[DFT-r2SCAN] non-crystalline Co0.5Nb0.2Ni0.15Si0.15 (remark: a learned potential made the glass; some cells are partly ordered): harmonic heat capacity at 100 K = 0.215 J g⁻¹ K⁻¹, harmonic heat capacity at 150 K = 0.292 J g⁻¹ K⁻¹, harmonic heat capacity at 200 K = 0.334 J g⁻¹ K⁻¹, harmonic heat capacity at 250 K = 0.357 J g⁻¹ K⁻¹, harmonic heat capacity at 300 K = 0.371 J g⁻¹ K⁻¹, harmonic heat capacity at 400 K = 0.387 J g⁻¹ K⁻¹
[r2SCAN+rVV10] La0.61Al0.29Ba0.1O1.45 glass (remark: a learned potential made the glass; this method failed its lab check; its conductivities tend to be low): κ_AF at 100 K = 0.395 W/(m·K), κ_AF at 150 K = 0.519 W/(m·K), κ_AF at 200 K = 0.601 W/(m·K), κ_AF at 250 K = 0.655 W/(m·K), κ_AF at 400 K = 0.736 W/(m·K), κ_AF at 500 K = 0.759 W/(m·K)
[r2SCAN+rVV10] Ga0.22Te0.53S0.25 glass (remark: a learned potential made the glass; the alloy has partly unmixed; its conductivities tend to be high): Cahill-Pohl lower limit to the thermal conductivity at 300 K = 0.30 W/(m·K), high-temperature amorphous limit of thermal conductivity (Cahill–Pohl) = 0.30 W/(m·K), compressional wave velocity = 2.54 km s⁻¹, shear wave speed = 1.41 km s⁻¹
[r2SCAN with HSE06's shift] Ta0.68Zr0.32O2.34 glass (remark: a learned potential made the glass): calculated Tauc optical gap = 4.803 eV, refractive index at 633 nm = 2.157